Calculated properties

When a surface Rh atom (bonded to 9 Rh, and to Co of the adsorbate; level with the adsorbate-free surface's top heavy atom) beside intact adsorbed CoCp(CO)2 on clean (111) surface of rhodium (adsorbed at a surface density of 1.01 × 10¹⁴ per cm²) is calculated with r2SCAN+rVV10 (remark: at best metastable, as a reacted form is lower), the length of the shortest rhodium–rhodium bond is 2.65 Å, the longest Rh–Rh bond length is 2.73 Å and the surface–adsorbate Rh–Co bond length is 2.63 Å.